| Compound | Symmetry | System | Theory | Remark | Result |
|---|---|---|---|---|---|
| Cd2La2Sb2N | I4/mmm | in the Mg2La2Sb2N lattice | DFT (PBEsol) | - | DOS near EF (about ±0.2 eV) 0.384 states/eV per atom |
| W7Ag | C2/m | - | DFT (PBEsol) | - | DOS near EF (about ±0.2 eV) 0.501 states/eV per atom; Hill-averaged shear modulus GH 118.3 GPa; modulus of elasticity (Hill average) 313.2 GPa; VRH Poisson's ratio 0.323; polycrystalline P-wave velocity 4.973 km/s; polycrystalline shear wave velocity 2.541 km/s |
| CrMn2Si | Fm-3m | - | DFT (PBEsol) | - | DOS near EF (about ±0.2 eV) 0.865 states/eV per atom; average electron speed at the Fermi level 2.243 10⁵ m/s; Hill-averaged shear modulus GH 125.8 GPa; modulus of elasticity (Hill average) 329.4 GPa; elastic stiffness c11 436.0 GPa; elastic stiffness c12 213.6 GPa |
| SnGe3O8 | Cmmm | - | DFT (LDA) | - | ΔHf -2.01 eV atom⁻¹ |
| Mg2HgZnTe2Se2 | Pmm2 | - | DFT (LDA) | doubtful | ⟨ε∞⟩ 7.767; n_avg (long-wavelength limit, mean over directions) 2.787 |
| Ti2Ru | P4/mmm | - | DFT (PBEsol) | - | V/N 14.9 Å^3/atom |
| AuSi2P3 | Imm2 | - | MS-PBEl | doubtful: it includes the strain energy of another functional's geometry | ΔHf -0.14 eV atom⁻¹ |
| In3AlSb4 | Pmm2 | - | DFT (r2SCAN) | - | maximum zone-centre vibrational frequency of the computational cell 303.3 cm-1 |
| HfSn2O6 | P-31m | - | N12 | - | V/N 11.9 Å^3/atom |
| TiPdAu | I4mm | - | rev-vdW-DF2 | - | calculated energy band gap 0.00 eV |
| Hf3TiP4 | P3m1 | 7.5 GPa | DFT (PBEsol) | - | lowest optical phonon frequency at Γ (imaginary shown as negative) 97.24 cm-1 |
| Pb3SnSe4 | R-3m | - | hybrid DFT (HSE06) | - | V/N 28.8 Å^3/atom |